r2SCAN+rVV10 shifted to the HSE06 gap predicts that C12H12CoN8 (P21/c) has a long-wavelength refractive index of 1.89, an electronic part of the relative permittivity (ε_el) of 3.56, a n at 589 nm of 1.94, a birefringence Δn at long wavelengths of 0.526, an optical anisotropy Δn (589 nm) of 0.578 and an Abbe number V_d of 22.

r2SCAN shifted to the HSE06 gap + SOC gives Al6 Cd4 O12 Po1 (I-43m) a long-wavelength refractive index of 1.86, an electronic part of the relative permittivity (ε_el) of 3.45, a n at 589 nm of 1.93, an Abbe number V_d of 13, a direct absorption onset at α = 1 μm⁻¹ of 2.95 eV and a calculated absorption onset energy minus bandgap of 0.01 eV.

r2SCAN shifted to the HSE06 gap predicts that Cs2 F6 Pu1 Rb1 (Fm-3m) has a long-wavelength refractive index of 1.48, an electronic part of the relative permittivity (ε_el) of 2.19, a n at 589 nm of 1.49, an Abbe number V_d of 63, a direct absorption onset at α = 1 μm⁻¹ of 5.32 eV and a calculated absorption onset energy minus bandgap of 2.11 eV.

r2SCAN shifted to the HSE06 gap gives SrGaTaO5 (C2/c) a long-wavelength refractive index of 1.91, an electronic part of the relative permittivity (ε_el) of 3.65, a n at 589 nm of 1.95, a birefringence Δn at long wavelengths of 0.017, an optical anisotropy Δn (589 nm) of 0.021 and an Abbe number V_d of 37.

r2SCAN shifted to the HSE06 gap gives Ag1 Cr1 Hf1 S4 (Imma) a long-wavelength refractive index of 2.87, an electronic part of the relative permittivity (ε_el) of 8.26, a n at 589 nm of 3.36, a birefringence Δn at long wavelengths of 0.046, an optical anisotropy Δn (589 nm) of 0.162 and a direct absorption onset at α = 1 μm⁻¹ of 1.75 eV.

r2SCAN shifted to the HSE06 gap predicts that Cr3 Na3 S8 Si1 (R-3m) has a long-wavelength refractive index of 2.55, an electronic part of the relative permittivity (ε_el) of 6.51, a n at 589 nm of 2.81, a birefringence Δn at long wavelengths of 0.318, an optical anisotropy Δn (589 nm) of 0.472 and a direct absorption onset at α = 1 μm⁻¹ of 2.70 eV.

r2SCAN+rVV10 shifted to the HSE06 gap gives C10H13NO4 (P-1) a long-wavelength refractive index of 1.67, an electronic part of the relative permittivity (ε_el) of 2.78, a n at 589 nm of 1.70, a birefringence Δn at long wavelengths of 0.291, an optical anisotropy Δn (589 nm) of 0.333 and an Abbe number V_d of 28.

r2SCAN+rVV10 shifted to the HSE06 gap predicts that Eu2 I2 Te1 (R-3m) has a long-wavelength refractive index of 2.20, an electronic part of the relative permittivity (ε_el) of 4.86, a n at 589 nm of 2.65, a birefringence Δn at long wavelengths of 0.124, an optical anisotropy Δn (589 nm) of 0.458 and a direct absorption onset at α = 1 μm⁻¹ of 2.24 eV.